First-principles data

r2SCAN+rVV10 run on Sr₁₀As₆O₂₆ (P6̄) finished: self-trapping energy of the hole polaron = 1.53 eV, position of the hole polaron level relative to the valence band edge = 2.99 eV